HfB2O5 [P21/c] by r2SCAN meta-GGA (remark: without LO-TO splitting) => highest optical phonon frequency at Γ 1153 cm⁻¹
YP3O9 [C2221] by r2SCAN meta-GGA (remark: without LO-TO splitting) => highest optical phonon frequency at Γ 1284 cm⁻¹